Zr2TiO3 (P-62m), gap: HSE06, wavelength: 430, period: 100, width: 30, height: 150 by Meep, on r²SCAN+U => wire-grid ER (430 nm) 28.1 dB, optical transmittance of the wire grid at a wavelength of 430 nm 74 %